{"formula": "InGa5N5Sb", "sg": "P3m1, trigonal", "case": "neutral Ga vacancy defect (VGa) (site 2 of 5), vs. pure elements, 36 atoms/cell", "xc": "SevenNet-l3i5 (machine-learned potential)", "remark": "doubtful: it relaxed to a cell whose proportions differ from the given one's by over 8%", "defect formation energy [eV]": 0.41}
{"formula": "Cd4Hg2S5Te", "sg": "C222", "case": "neutral F interstitial, 24-atom cell, from the pure elements", "xc": "HSE", "remark": "doubtful: it includes the strain energy of another functional's geometry", "defect formation energy [eV]": -1.08}
{"formula": "Ra2LuSbO6", "sg": "Fm-3m, cubic", "case": "neutral interstitial O (O_i), vs. pure elements, 30 atoms/cell", "xc": "r²SCAN", "defect formation energy [eV]": 4.13}
{"formula": "Pt4NiCu11", "sg": "Fmmm, orthorhombic", "case": "neutral Cu vacancy defect (VCu) (site 3 of 5), vs. pure elements, 32 atoms/cell", "xc": "r²SCAN", "defect formation energy [eV]": 1.26}